## SrMnSi2 (Cmcm), (061) surface
r2SCAN meta-GGA results
vacuum work function: 3.55 eV

## BaYAgSe3 (Cmcm), (130) surface
r2SCAN meta-GGA results
specific surface energy: 0.44 J/m²

## tetragonal Ti5Mn4In (P4/mmm)
r2SCAN meta-GGA results
remark: the magnetic order is undecided
magnetic moment: 0.21 Bohr magnetons per atom

## monoclinic Ca5Au2 (111) surface (C2/c)
r2SCAN meta-GGA results
vacuum work function: 2.71 eV

## double perovskite Ba2CdTeO6
r2SCAN+rVV10 results
G-modulus: 67 GPa
Young's modulus: 171 GPa

## orthorhombic CeCu4Al (Cmmm)
DFT (PBEsol) results
ρ: 7.68 g cm⁻³
ΔE vs. competing phases: 17 meV/atom
electronic DOS g(EF): 1.21 per eV per atom

## phenacite-type Li2MoO4 (21-31) surface
r2SCAN meta-GGA results
specific surface energy: 0.49 J/m²

## cubic PuTl7 (Fm-3m)
r2SCAN meta-GGA results
ρ: 12.10 g cm⁻³
ΔE vs. competing phases: 24 meV/atom
atomization energy per atom: 2.31 eV atom⁻¹
electronic DOS g(EF): 0.84 per eV per atom